Computed values

| formula | symmetry | system | theory | density of states N(E) averaged over approximately E_F ± 0.2 eV [states/eV per atom] |
|---|---|---|---|---|
| CrMo2Ta3 | P4/mmm | lattice parameters set to Ta3WMo2 values | r2SCAN+rVV10 | 0.904 |